Formula & System & Theory & Remark & Energetically most favorable coverage on a per-molecule basis (out of 3.97, 4.63 and 5.56) [molecules/nm²] \\
\hline
bare (111)-oriented silver surface & ordered monolayer of the thiol C4H10S (R-SH → RS* + ½ H2, R = butyl) & rev-vdW-DF2 & this kind of calculation missed its lab check; without the metal adatoms that real thiolates bind & 3.97 \\